DFT results

Compound, Case, Functional, Remark, Formal charge state of the defect at the electrode's EF [e]
F_O in the TiN(001)/a-HfO₂/TiN(001) stack with 5.2 excess O per nm², "5.2 angstrom from the electrode's outer atomic plane at interface no. 1, inside non-crystalline HfO₂, bonding partners 3 Hf, 8.6×10¹³ per square centimetre", LAK, one site in one model; the charge is unsure, 1